Computed values

crystal & space group & functional & formation energy from the elements [eV/atom] \\
\hline
Co4Pt5Zn & P4/mmm & MACE-MPA-0 (machine-learned potential) & -0.17 \\